Calculated properties

| crystal | symmetry | method | volume per atom [Å³/atom] |
|---|---|---|---|
| Hf2TeBr6 | C2/m | r²SCAN+rVV10 | 32.1 |